DFT results

VMoNi₄ in #47 was studied in r²SCAN, where its modulus of rigidity equals 97 GPa and its Young's modulus of elasticity equals 257 GPa.
Within r²SCAN, LiLaSn₂ in #63 is found to have a crystallographic density Dx of 6.28 g/cm³, a signed distance to the hull of all other phases (positive above) of -6 meV/atom, an energy of cohesion of 3.72 eV per atom and a DOS at the Fermi level of 0.26 per eV per atom.